Relaxed structures from a DFT study of Y on Ta's site at the 1/2⟨111⟩ edge dislocation in Ta (Im-3m)

They can include metastable forms and reference structures, such as a clean host or a free molecule. Learned potentials proposed many of the starting structures, and made any amorphous part.

The defect in the dipole's cell (Ta413Y), relaxed in PBEsol with the first 230 atoms held:
414
Lattice="32.7401 0 0 0.522 27.8847 -2.6796 0 0 8.0389" pbc="T T T"
Ta 11.855 17.828 -1.352
Ta 14.636 17.769 -1.359
Ta 6.124 22.392 -1.351
Ta 14.77 22.425 -1.352
Ta 9.01 22.459 -1.354
Ta 11.891 22.471 -1.352
Ta 20.839 26.683 -1.354
Ta 3.021 26.77 -1.357
Ta 6.016 26.922 -1.368
Ta 8.977 27.024 -1.365
Ta 6.289 17.736 -1.341
Ta 9.064 17.816 -1.35
Ta 17.841 26.846 -1.341
Ta 11.919 27.045 -1.347
Ta 14.866 26.98 -1.337
Ta 6.184 5.792 -0.051
Ta 9.29 5.956 -0.074
Ta 5.526 10.532 -0.064
Ta 8.22 10.731 -0.057
Ta 27.271 0.84 -0.009
Ta 24.329 0.877 -0.025
Ta 30.217 0.892 0.003
Ta 0.45 1.016 0.001
Ta 21.366 0.99 -0.026
Ta 18.372 1.148 -0.014
Ta 3.452 1.175 -0.011
Ta 6.456 1.334 -0.024
Ta 15.372 1.312 -0.002
Ta 9.433 1.44 -0.022
Ta 12.394 1.43 0
Ta 24.4 5.441 -0.013
Ta 27.278 5.415 -0.011
Ta 30.16 5.448 -0.01
Ta 0.31 5.53 -0.017
Ta 21.514 5.519 -0.007
Ta 3.221 5.647 -0.031
Ta 18.609 5.633 0.006
Ta 15.654 5.775 0.022
Ta 16.301 10.52 0.037
Ta 13.612 10.721 0.035
Ta 10.917 10.816 -0.008
Ta 8.166 15.443 -0.017
Ta 13.68 15.44 -0.005
Ta 10.923 15.487 -0.01
Ta 8.097 20.133 -0.005
Ta 13.757 20.134 -0.019
Ta 10.927 20.164 -0.012
Ta 5.075 24.625 -0.025
Ta 16.786 24.638 0.001
Ta 8.014 24.724 -0.022
Ta 13.852 24.733 -0.004
Ta 10.933 24.766 -0.014
Ta 12.561 5.95 0.053
Ta 7.46 8.271 1.176
Ta 10.058 8.4 1.231
Ta 26.304 3.124 1.326
Ta 29.222 3.143 1.336
Ta 23.382 3.18 1.318
Ta 32.152 3.226 1.341
Ta 20.44 3.291 1.316
Ta 2.375 3.358 1.334
Ta 17.459 3.445 1.331
Ta 5.379 3.523 1.317
Ta 14.437 3.62 1.349
Ta 8.407 3.675 1.308
Ta 11.422 3.705 1.332
Ta 2.052 7.918 1.29
Ta 4.8 8.064 1.252
Ta 7.261 13.045 1.297
Ta 10 13.134 1.318
Ta 15.557 17.735 1.316
Ta 7.211 17.77 1.335
Ta 9.994 17.827 1.328
Ta 12.784 17.816 1.326
Ta 7.087 22.419 1.327
Ta 15.732 22.398 1.326
Ta 9.971 22.469 1.326
Ta 12.85 22.462 1.329
Ta 1.018 26.662 1.331
Ta 4.022 26.824 1.318
Ta 18.84 26.792 1.334
Ta 15.854 26.941 1.343
Ta 7.006 26.964 1.311
Ta 9.959 27.041 1.319
Ta 12.899 27.032 1.338
Ta 17.931 8 1.388
Ta 15.235 8.176 1.435
Ta 15.479 12.982 1.357
Ta 12.756 13.113 1.352
Ta 12.629 8.385 1.503
Ta 4.202 5.692 2.644
Ta 7.202 5.856 2.614
Ta 10.363 5.958 2.646
Ta 6.424 10.602 2.617
Ta 9.121 10.777 2.63
Ta 28.251 0.848 2.677
Ta 22.357 0.944 2.652
Ta 25.311 0.855 2.658
Ta 31.204 0.927 2.684
Ta 1.449 1.067 2.677
Ta 19.371 1.094 2.661
Ta 4.454 1.229 2.664
Ta 16.371 1.258 2.674
Ta 7.45 1.376 2.654
Ta 13.385 1.398 2.68
Ta 10.42 1.453 2.664
Ta 25.359 5.426 2.667
Ta 28.238 5.42 2.67
Ta 22.477 5.488 2.669
Ta 31.122 5.47 2.668
Ta 1.277 5.566 2.659
Ta 19.581 5.592 2.681
Ta 16.645 5.724 2.694
Ta 13.601 5.907 2.734
Ta 17.199 10.456 2.713
Ta 14.51 10.66 2.716
Ta 11.815 10.803 2.696
Ta 6.336 15.366 2.664
Ta 14.595 15.405 2.675
Ta 9.084 15.467 2.664
Ta 11.843 15.481 2.672
Ta 6.216 20.083 2.682
Ta 9.04 20.15 2.671
Ta 14.699 20.112 2.657
Ta 11.871 20.161 2.666
Ta 17.771 24.595 2.679
Ta 6.058 24.664 2.655
Ta 8.988 24.746 2.66
Ta 14.828 24.707 2.678
Ta 11.906 24.763 2.67
Ta 8.321 8.349 3.827
Ta 5.696 8.124 3.917
Ta 27.276 3.122 4.009
Ta 21.424 3.248 3.995
Ta 24.357 3.154 4
Ta 30.196 3.165 4.017
Ta 0.395 3.265 4.02
Ta 3.371 3.411 4.008
Ta 18.457 3.39 4.005
Ta 6.389 3.582 3.99
Ta 15.448 3.561 4.022
Ta 9.412 3.696 3.997
Ta 12.428 3.689 4.02
Ta 2.975 7.963 3.957
Ta 10.906 8.393 4.021
Ta 5.456 12.93 3.983
Ta 16.379 12.921 4.033
Ta 8.17 13.087 3.979
Ta 10.92 13.139 4.009
Ta 13.668 13.081 4.038
Ta 8.136 17.797 4.011
Ta 10.925 17.831 4.008
Ta 13.711 17.797 4.004
Ta 5.159 22.36 4.012
Ta 8.049 22.442 4.005
Ta 13.809 22.446 4.009
Ta 16.695 22.367 4.003
Ta 10.931 22.473 4.006
Ta 2.019 26.716 4.007
Ta 19.839 26.737 4.01
Ta 5.021 26.875 3.994
Ta 16.845 26.896 4.022
Ta 7.993 26.998 3.992
Ta 10.939 27.048 4.005
Ta 13.882 27.01 4.021
Ta 18.849 7.953 4.055
Ta 16.126 8.109 4.093
Ta 13.497 8.335 4.184
Ta 26.291 0.843 5.343
Ta 23.344 0.906 5.332
Ta 20.37 1.039 5.337
Ta 17.372 1.202 5.349
Ta 5.456 1.284 5.339
Ta 8.444 1.413 5.335
Ta 26.318 5.417 5.347
Ta 29.198 5.43 5.35
Ta 23.439 5.462 5.347
Ta 32.085 5.498 5.346
Ta 2.246 5.605 5.333
Ta 5.189 5.74 5.317
Ta 8.249 5.922 5.276
Ta 4.627 10.466 5.299
Ta 7.32 10.672 5.3
Ta 10.018 10.806 5.327
Ta 7.25 15.409 5.342
Ta 10.004 15.482 5.346
Ta 12.814 20.15 5.343
Ta 15.638 20.085 5.333
Ta 9.983 20.16 5.349
Ta 4.088 24.581 5.337
Ta 7.038 24.697 5.336
Ta 9.961 24.76 5.342
Ta 29.233 0.866 5.36
Ta 32.195 0.968 5.363
Ta 2.45 1.121 5.352
Ta 11.407 1.449 5.353
Ta 14.378 1.357 5.36
Ta 20.549 5.554 5.356
Ta 17.63 5.677 5.368
Ta 14.644 5.837 5.394
Ta 11.507 5.959 5.377
Ta 15.404 10.589 5.397
Ta 12.712 10.77 5.39
Ta 15.508 15.362 5.352
Ta 12.762 15.465 5.354
Ta 7.156 20.11 5.358
Ta 15.805 24.675 5.359
Ta 12.879 24.753 5.352
Ta 9.189 8.391 6.52
Ta 3.892 8.011 6.624
Ta 6.586 8.191 6.572
Ta 25.331 3.135 6.682
Ta 28.249 3.129 6.692
Ta 22.405 3.211 6.675
Ta 31.172 3.193 6.699
Ta 1.382 3.31 6.697
Ta 19.451 3.338 6.679
Ta 4.373 3.466 6.682
Ta 16.456 3.501 6.696
Ta 7.401 3.637 6.664
Ta 10.419 3.708 6.684
Ta 13.432 3.663 6.708
Ta 19.771 7.909 6.722
Ta 6.357 12.991 6.659
Ta 14.575 13.037 6.719
Ta 9.083 13.117 6.666
Ta 11.839 13.132 6.7
Ta 17.023 8.051 6.76
Ta 14.357 8.252 6.83
Ta 11.758 8.401 6.805
Ta 25.485 17.122 -1.426
Ta 22.792 17.289 -1.407
Ta 20.101 17.488 -1.396
Ta 17.388 17.65 -1.376
Ta 23.569 22.046 -1.415
Ta 26.732 21.971 -1.373
Ta 20.577 22.211 -1.377
Ta 17.658 22.333 -1.362
Ta 26.802 26.447 -1.357
Ta 23.829 26.531 -1.363
Ta 30.895 17.22 -1.284
Ta 0.845 17.425 -1.291
Ta 3.55 17.6 -1.32
Ta 29.961 21.974 -1.264
Ta 33.02 22.153 -1.316
Ta 3.225 22.286 -1.335
Ta 29.772 26.482 -1.339
Ta 32.758 26.608 -1.343
Ta 28.216 17.086 -1.247
Ta 24.701 19.551 -0.213
Ta 24.534 14.803 -0.053
Ta 22.074 19.779 -0.113
Ta 19.354 19.933 -0.064
Ta 27.282 10.045 -0.013
Ta 24.493 10.086 -0.01
Ta 30.073 10.088 -0.014
Ta 21.728 10.188 0.001
Ta 32.838 10.193 -0.026
Ta 2.828 10.343 -0.048
Ta 18.997 10.335 0.021
Ta 27.286 14.731 -0.013
Ta 30.04 14.801 0.028
Ta 21.817 14.958 -0.045
Ta 32.758 14.955 0.021
Ta 2.715 15.145 0.004
Ta 19.122 15.144 -0.029
Ta 5.428 15.316 -0.012
Ta 16.414 15.312 -0.011
Ta 27.296 19.525 -0.018
Ta 2.496 19.928 0.042
Ta 5.28 20.051 0.008
Ta 16.572 20.054 -0.031
Ta 25.778 24.216 -0.02
Ta 28.806 24.211 -0.004
Ta 22.761 24.325 -0.031
Ta 31.825 24.311 0.01
Ta 2.101 24.48 -0.011
Ta 19.753 24.496 -0.011
Ta 32.515 19.772 0.093
Ta 29.888 19.544 0.19
Ta 26.361 17.087 1.217
Ta 24.616 21.983 1.243
Ta 26.336 7.721 1.33
Ta 29.169 7.736 1.323
Ta 23.507 7.772 1.337
Ta 31.994 7.804 1.314
Ta 26.365 12.394 1.322
Ta 29.133 12.394 1.329
Ta 23.606 12.476 1.315
Ta 31.878 12.522 1.336
Ta 20.881 12.622 1.327
Ta 1.857 12.681 1.322
Ta 18.177 12.796 1.343
Ta 4.559 12.866 1.309
Ta 23.685 17.226 1.261
Ta 20.999 17.428 1.271
Ta 18.296 17.601 1.297
Ta 27.835 21.972 1.347
Ta 21.566 22.163 1.295
Ta 4.194 22.325 1.338
Ta 18.627 22.295 1.312
Ta 27.792 26.445 1.332
Ta 24.821 26.493 1.316
Ta 30.765 26.517 1.34
Ta 21.837 26.627 1.322
Ta 20.698 7.867 1.352
Ta 29.092 17.12 1.398
Ta 31.79 17.285 1.385
Ta 1.745 17.486 1.374
Ta 4.458 17.649 1.353
Ta 31.009 22.035 1.396
Ta 1.271 22.201 1.356
Ta 25.569 19.531 2.467
Ta 22.959 19.71 2.538
Ta 1.014 10.238 2.648
Ta 3.729 10.402 2.624
Ta 28.225 14.67 2.645
Ta 25.44 14.756 2.631
Ta 22.719 14.897 2.625
Ta 20.021 15.081 2.645
Ta 20.27 19.89 2.599
Ta 17.505 20.017 2.641
Ta 23.768 24.271 2.644
Ta 28.213 10.047 2.671
Ta 22.646 10.149 2.676
Ta 25.419 10.06 2.666
Ta 31 10.115 2.664
Ta 19.903 10.281 2.693
Ta 30.948 14.843 2.711
Ta 0.916 15.014 2.691
Ta 3.615 15.205 2.679
Ta 17.32 15.26 2.664
Ta 0.676 19.834 2.75
Ta 3.419 19.972 2.707
Ta 26.785 24.208 2.667
Ta 29.813 24.229 2.687
Ta 20.751 24.441 2.661
Ta 32.837 24.37 2.682
Ta 3.097 24.533 2.663
Ta 28.162 19.596 2.766
Ta 30.764 19.609 2.84
Ta 24.511 17.163 3.919
Ta 25.636 21.967 3.94
Ta 24.448 7.749 4.014
Ta 27.28 7.717 4.007
Ta 0.19 7.839 3.989
Ta 21.632 7.832 4.024
Ta 30.112 7.752 4.001
Ta 24.521 12.434 3.995
Ta 27.283 12.374 4.006
Ta 30.046 12.434 4.017
Ta 21.784 12.567 4.002
Ta 32.785 12.569 4.012
Ta 2.757 12.741 3.997
Ta 19.076 12.736 4.018
Y 27.289 17.082 4.004
Ta 21.881 17.363 3.953
Ta 19.201 17.548 3.967
Ta 5.373 17.696 4.025
Ta 16.472 17.695 3.99
Ta 22.554 22.111 3.966
Ta 2.251 22.246 4.03
Ta 19.6 22.255 3.987
Ta 25.812 26.463 3.996
Ta 28.781 26.456 4.018
Ta 22.835 26.576 3.998
Ta 31.76 26.559 4.019
Ta 30.069 17.159 4.096
Ta 32.702 17.359 4.064
Ta 2.645 17.545 4.051
Ta 28.943 21.964 4.074
Ta 32.03 22.1 4.053
Ta 23.825 19.617 5.18
Ta 26.428 19.594 5.239
Ta 26.351 10.046 5.344
Ta 29.146 10.062 5.349
Ta 31.921 10.152 5.339
Ta 1.923 10.288 5.32
Ta 23.626 14.844 5.304
Ta 20.92 15.015 5.323
Ta 18.223 15.203 5.336
Ta 21.173 19.841 5.268
Ta 18.431 19.977 5.309
Ta 24.772 24.237 5.328
Ta 27.797 24.206 5.348
Ta 21.752 24.385 5.335
Ta 23.566 10.111 5.351
Ta 20.812 10.232 5.366
Ta 18.096 10.393 5.387
Ta 26.348 14.67 5.369
Ta 29.133 14.754 5.383
Ta 31.856 14.895 5.389
Ta 1.814 15.081 5.37
Ta 4.519 15.263 5.352
Ta 1.578 19.884 5.419
Ta 4.346 20.013 5.375
Ta 30.817 24.259 5.373
Ta 1.1 24.426 5.356
Ta 18.759 24.548 5.354
Ta 29.019 19.53 5.544
Ta 31.629 19.701 5.482
Ta 25.391 7.734 6.692
Ta 28.225 7.722 6.685
Ta 22.567 7.799 6.7
Ta 31.054 7.777 6.677
Ta 1.124 7.875 6.661
Ta 25.433 12.394 6.683
Ta 28.201 12.394 6.69
Ta 22.689 12.521 6.677
Ta 30.961 12.476 6.698
Ta 0.95 12.625 6.686
Ta 19.975 12.677 6.692
Ta 3.658 12.803 6.672
Ta 17.276 12.857 6.707

The defect in the dipole's cell (Ta413Y), relaxed in PBEsol with the first 232 atoms held:
414
Lattice="32.7401 0 0 0.522 27.8847 -2.6796 0 0 8.0389" pbc="T T T"
Ta 25.494 17.116 -1.394
Ta 26.711 21.93 -1.378
Ta 26.803 26.438 -1.357
Ta 23.833 26.528 -1.364
Ta 3.021 26.77 -1.357
Ta 28.187 17.083 -1.33
Ta 30.885 17.22 -1.304
Ta 0.838 17.426 -1.303
Ta 29.965 21.97 -1.281
Ta 33.022 22.151 -1.322
Ta 29.767 26.477 -1.339
Ta 32.755 26.607 -1.344
Ta 24.707 19.549 -0.19
Ta 6.184 5.792 -0.051
Ta 9.29 5.956 -0.074
Ta 5.526 10.532 -0.064
Ta 27.271 0.84 -0.009
Ta 24.329 0.877 -0.025
Ta 30.217 0.892 0.003
Ta 0.45 1.016 0.001
Ta 21.366 0.99 -0.026
Ta 3.452 1.175 -0.011
Ta 24.4 5.441 -0.013
Ta 27.278 5.415 -0.011
Ta 30.16 5.448 -0.01
Ta 0.31 5.53 -0.017
Ta 21.514 5.519 -0.007
Ta 3.221 5.647 -0.031
Ta 18.609 5.633 0.006
Ta 15.654 5.775 0.022
Ta 24.496 10.09 -0.008
Ta 27.282 10.057 -0.012
Ta 30.071 10.093 -0.016
Ta 21.73 10.191 0.004
Ta 32.836 10.195 -0.029
Ta 2.827 10.346 -0.049
Ta 18.999 10.337 0.022
Ta 27.287 14.749 -0.013
Ta 24.538 14.805 -0.042
Ta 30.036 14.803 0.017
Ta 32.749 14.962 0.012
Ta 27.296 19.495 -0.019
Ta 25.784 24.198 -0.024
Ta 28.8 24.193 -0.001
Ta 31.823 24.31 0.005
Ta 2.1 24.481 -0.013
Ta 12.561 5.95 0.053
Ta 32.509 19.768 0.077
Ta 29.882 19.544 0.167
Ta 7.46 8.271 1.176
Ta 10.058 8.4 1.231
Ta 26.304 3.124 1.326
Ta 29.222 3.143 1.336
Ta 23.382 3.18 1.318
Ta 32.152 3.226 1.341
Ta 20.44 3.291 1.316
Ta 2.375 3.358 1.334
Ta 17.459 3.445 1.331
Ta 5.379 3.523 1.317
Ta 14.437 3.62 1.349
Ta 8.407 3.675 1.308
Ta 11.422 3.705 1.332
Ta 26.337 7.727 1.329
Ta 29.168 7.74 1.324
Ta 23.509 7.775 1.338
Ta 31.992 7.807 1.313
Ta 2.052 7.918 1.29
Ta 4.8 8.064 1.252
Ta 26.363 12.407 1.323
Ta 29.122 12.422 1.332
Ta 23.611 12.481 1.321
Ta 31.87 12.525 1.331
Ta 1.853 12.686 1.319
Ta 26.391 17.084 1.301
Ta 24.613 21.978 1.26
Ta 27.791 26.436 1.332
Ta 24.826 26.488 1.315
Ta 30.761 26.514 1.341
Ta 1.018 26.662 1.331
Ta 20.7 7.869 1.353
Ta 17.931 8 1.388
Ta 15.235 8.176 1.435
Ta 29.084 17.113 1.366
Ta 31.781 17.29 1.379
Ta 1.737 17.488 1.371
Ta 27.856 21.93 1.352
Ta 31.011 22.037 1.38
Ta 1.268 22.199 1.351
Ta 12.629 8.385 1.503
Ta 25.575 19.501 2.494
Ta 4.202 5.692 2.644
Ta 7.202 5.856 2.614
Ta 10.363 5.958 2.646
Ta 1.011 10.242 2.645
Ta 3.728 10.404 2.624
Ta 6.424 10.602 2.617
Ta 25.45 14.774 2.645
Ta 23.775 24.265 2.647
Ta 28.251 0.848 2.677
Ta 22.357 0.944 2.652
Ta 25.311 0.855 2.658
Ta 31.204 0.927 2.684
Ta 1.449 1.067 2.677
Ta 4.454 1.229 2.664
Ta 25.359 5.426 2.667
Ta 28.238 5.42 2.67
Ta 22.477 5.488 2.669
Ta 31.122 5.47 2.668
Ta 1.277 5.566 2.659
Ta 19.581 5.592 2.681
Ta 16.645 5.724 2.694
Ta 13.601 5.907 2.734
Ta 25.423 10.071 2.669
Ta 28.213 10.061 2.667
Ta 30.996 10.12 2.661
Ta 22.649 10.151 2.679
Ta 19.905 10.285 2.695
Ta 28.207 14.755 2.678
Ta 30.944 14.846 2.698
Ta 0.909 15.026 2.688
Ta 0.666 19.828 2.743
Ta 26.79 24.183 2.664
Ta 29.805 24.215 2.688
Ta 32.833 24.369 2.678
Ta 28.145 19.488 2.77
Ta 30.743 19.623 2.818
Ta 8.321 8.349 3.827
Ta 5.696 8.124 3.917
Ta 25.653 21.937 3.944
Ta 27.276 3.122 4.009
Ta 21.424 3.248 3.995
Ta 24.357 3.154 4
Ta 30.196 3.165 4.017
Ta 0.395 3.265 4.02
Ta 3.371 3.411 4.008
Ta 18.457 3.39 4.005
Ta 6.389 3.582 3.99
Ta 15.448 3.561 4.022
Ta 9.412 3.696 3.997
Ta 12.428 3.689 4.02
Ta 27.281 7.724 4.008
Ta 0.189 7.84 3.988
Ta 21.633 7.833 4.026
Ta 24.45 7.754 4.015
Ta 30.111 7.757 4.001
Ta 2.975 7.963 3.957
Ta 10.906 8.393 4.021
Ta 24.526 12.447 4
Ta 27.283 12.402 4.006
Ta 30.04 12.447 4.013
Ta 21.789 12.573 4.006
Ta 32.78 12.575 4.008
Ta 2.755 12.745 3.994
Ta 27.288 17.072 4.005
Ta 24.593 17.164 3.961
Ta 32.027 22.1 4.046
Ta 28.777 26.449 4.018
Ta 25.816 26.456 3.996
Ta 22.84 26.574 3.997
Ta 31.755 26.557 4.019
Ta 2.019 26.716 4.007
Ta 18.849 7.953 4.055
Ta 16.126 8.109 4.093
Ta 29.986 17.161 4.052
Ta 32.679 17.36 4.059
Ta 28.924 21.933 4.071
Ta 13.497 8.335 4.184
Ta 26.445 19.487 5.234
Ta 26.291 0.843 5.343
Ta 23.344 0.906 5.332
Ta 20.37 1.039 5.337
Ta 26.318 5.417 5.347
Ta 29.198 5.43 5.35
Ta 23.439 5.462 5.347
Ta 32.085 5.498 5.346
Ta 2.246 5.605 5.333
Ta 5.189 5.74 5.317
Ta 8.249 5.922 5.276
Ta 26.352 10.06 5.348
Ta 29.143 10.073 5.346
Ta 31.918 10.155 5.336
Ta 1.921 10.292 5.318
Ta 4.627 10.466 5.299
Ta 23.631 14.848 5.316
Ta 26.367 14.756 5.335
Ta 24.78 24.224 5.327
Ta 29.233 0.866 5.36
Ta 32.195 0.968 5.363
Ta 2.45 1.121 5.352
Ta 20.549 5.554 5.356
Ta 17.63 5.677 5.368
Ta 14.644 5.837 5.394
Ta 11.507 5.959 5.377
Ta 23.571 10.117 5.355
Ta 20.815 10.236 5.369
Ta 29.124 14.773 5.369
Ta 31.848 14.901 5.376
Ta 1.809 15.088 5.364
Ta 27.793 24.181 5.35
Ta 30.811 24.254 5.37
Ta 1.099 24.425 5.352
Ta 29.014 19.499 5.517
Ta 31.619 19.701 5.46
Ta 9.189 8.391 6.52
Ta 3.892 8.011 6.624
Ta 6.586 8.191 6.572
Ta 25.331 3.135 6.682
Ta 28.249 3.129 6.692
Ta 22.405 3.211 6.675
Ta 31.172 3.193 6.699
Ta 1.382 3.31 6.697
Ta 19.451 3.338 6.679
Ta 4.373 3.466 6.682
Ta 16.456 3.501 6.696
Ta 7.401 3.637 6.664
Ta 10.419 3.708 6.684
Ta 13.432 3.663 6.708
Ta 25.393 7.737 6.691
Ta 28.225 7.728 6.686
Ta 22.569 7.802 6.701
Ta 31.052 7.78 6.677
Ta 1.123 7.877 6.66
Ta 19.771 7.909 6.722
Ta 25.444 12.422 6.681
Ta 28.203 12.407 6.689
Ta 22.698 12.524 6.682
Ta 30.956 12.482 6.692
Ta 0.948 12.629 6.683
Ta 3.656 12.804 6.67
Ta 17.023 8.051 6.76
Ta 14.357 8.252 6.83
Ta 11.758 8.401 6.805
Ta 22.804 17.293 -1.401
Ta 20.113 17.484 -1.39
Ta 17.399 17.643 -1.367
Ta 14.652 17.749 -1.354
Ta 23.573 22.046 -1.399
Ta 20.587 22.209 -1.37
Ta 17.673 22.335 -1.356
Ta 8.992 22.471 -1.35
Ta 20.843 26.684 -1.353
Ta 6.01 26.926 -1.368
Ta 8.971 27.031 -1.367
Ta 11.92 27.059 -1.352
Ta 3.541 17.597 -1.324
Ta 6.28 17.727 -1.34
Ta 11.828 17.735 -1.311
Ta 9.053 17.806 -1.348
Ta 3.219 22.286 -1.339
Ta 6.113 22.399 -1.35
Ta 14.789 22.447 -1.344
Ta 11.856 22.567 -1.303
Ta 17.846 26.848 -1.34
Ta 14.871 26.99 -1.336
Ta 8.218 10.728 -0.056
Ta 22.083 19.773 -0.097
Ta 19.365 19.929 -0.052
Ta 18.374 1.149 -0.014
Ta 6.454 1.335 -0.024
Ta 15.374 1.316 -0.001
Ta 9.43 1.445 -0.023
Ta 12.394 1.437 0
Ta 16.303 10.519 0.038
Ta 13.612 10.715 0.034
Ta 10.915 10.813 -0.007
Ta 21.829 14.961 -0.037
Ta 2.707 15.146 0.001
Ta 19.13 15.141 -0.025
Ta 5.418 15.311 -0.012
Ta 16.423 15.304 -0.008
Ta 8.155 15.44 -0.016
Ta 13.68 15.426 -0.006
Ta 10.913 15.457 -0.003
Ta 2.488 19.927 0.037
Ta 5.27 20.049 0.006
Ta 8.08 20.132 -0.003
Ta 16.589 20.052 -0.027
Ta 10.905 20.162 -0.022
Ta 22.766 24.323 -0.026
Ta 19.76 24.497 -0.01
Ta 5.068 24.628 -0.024
Ta 16.798 24.644 0
Ta 8.002 24.73 -0.019
Ta 13.856 24.744 -0.006
Ta 10.919 24.795 -0.006
Ta 13.791 20.13 0.075
Ta 20.885 12.623 1.33
Ta 18.182 12.796 1.345
Ta 4.554 12.864 1.308
Ta 7.259 13.043 1.298
Ta 9.997 13.13 1.319
Ta 23.699 17.223 1.28
Ta 21.013 17.425 1.284
Ta 4.449 17.646 1.348
Ta 18.312 17.593 1.303
Ta 15.566 17.724 1.318
Ta 7.199 17.763 1.333
Ta 9.985 17.817 1.33
Ta 12.784 17.797 1.328
Ta 21.573 22.161 1.303
Ta 4.185 22.325 1.335
Ta 18.643 22.296 1.316
Ta 7.074 22.423 1.326
Ta 15.745 22.406 1.328
Ta 9.96 22.477 1.325
Ta 12.851 22.473 1.33
Ta 21.843 26.628 1.321
Ta 4.019 26.826 1.32
Ta 18.845 26.795 1.333
Ta 15.858 26.946 1.341
Ta 7.002 26.967 1.313
Ta 9.955 27.045 1.321
Ta 12.899 27.038 1.339
Ta 15.481 12.978 1.357
Ta 12.756 13.102 1.35
Ta 9.12 10.775 2.631
Ta 22.73 14.901 2.639
Ta 22.973 19.707 2.56
Ta 20.283 19.883 2.608
Ta 17.524 20.015 2.641
Ta 11.834 20.159 2.572
Ta 19.374 1.095 2.661
Ta 16.374 1.263 2.674
Ta 7.448 1.379 2.655
Ta 13.386 1.402 2.68
Ta 10.418 1.455 2.665
Ta 17.201 10.454 2.714
Ta 14.511 10.657 2.715
Ta 11.813 10.797 2.696
Ta 20.033 15.081 2.65
Ta 3.611 15.204 2.676
Ta 17.333 15.256 2.666
Ta 6.333 15.362 2.665
Ta 14.605 15.374 2.668
Ta 9.077 15.46 2.664
Ta 11.843 15.467 2.675
Ta 3.411 19.971 2.703
Ta 6.208 20.081 2.674
Ta 9.023 20.149 2.667
Ta 14.721 20.109 2.668
Ta 20.76 24.443 2.665
Ta 3.094 24.533 2.662
Ta 17.784 24.6 2.677
Ta 6.053 24.666 2.656
Ta 14.844 24.736 2.67
Ta 8.978 24.752 2.661
Ta 11.903 24.773 2.672
Ta 19.082 12.735 4.021
Ta 5.454 12.928 3.983
Ta 16.383 12.917 4.034
Ta 8.167 13.085 3.98
Ta 10.916 13.128 4.009
Ta 13.667 13.066 4.039
Ta 21.908 17.362 3.96
Ta 2.636 17.545 4.044
Ta 19.215 17.538 3.973
Ta 5.365 17.69 4.021
Ta 13.737 17.702 3.965
Ta 16.487 17.686 3.992
Ta 8.127 17.791 4.007
Ta 10.909 17.811 4.005
Ta 22.563 22.11 3.975
Ta 2.246 22.243 4.026
Ta 19.613 22.257 3.99
Ta 5.153 22.363 4.009
Ta 8.039 22.446 4.001
Ta 16.717 22.379 3.999
Ta 10.914 22.496 4.001
Ta 13.852 22.542 3.963
Ta 19.845 26.74 4.011
Ta 5.017 26.877 3.995
Ta 16.853 26.903 4.025
Ta 7.989 27.001 3.993
Ta 13.882 27.024 4.026
Ta 10.935 27.058 4.004
Ta 23.85 19.63 5.202
Ta 17.375 1.205 5.349
Ta 5.454 1.285 5.339
Ta 8.441 1.417 5.334
Ta 7.319 10.671 5.299
Ta 10.017 10.803 5.327
Ta 20.93 15.023 5.327
Ta 18.231 15.196 5.341
Ta 7.243 15.403 5.342
Ta 9.997 15.469 5.347
Ta 21.19 19.831 5.277
Ta 18.464 19.974 5.315
Ta 15.745 20.091 5.338
Ta 9.873 20.168 5.344
Y 12.814 20.159 5.343
Ta 21.761 24.385 5.34
Ta 4.083 24.582 5.336
Ta 7.028 24.702 5.336
Ta 9.951 24.773 5.342
Ta 14.38 1.36 5.359
Ta 11.406 1.453 5.353
Ta 18.098 10.393 5.389
Ta 15.406 10.585 5.397
Ta 12.711 10.762 5.389
Ta 4.514 15.259 5.351
Ta 15.513 15.349 5.352
Ta 12.762 15.437 5.355
Ta 1.571 19.879 5.41
Ta 4.338 20.012 5.372
Ta 7.126 20.108 5.355
Ta 18.771 24.552 5.355
Ta 15.818 24.688 5.359
Ta 12.88 24.771 5.353
Ta 19.982 12.679 6.696
Ta 17.281 12.855 6.709
Ta 6.354 12.987 6.659
Ta 14.577 13.026 6.719
Ta 9.078 13.113 6.665
Ta 11.838 13.117 6.698
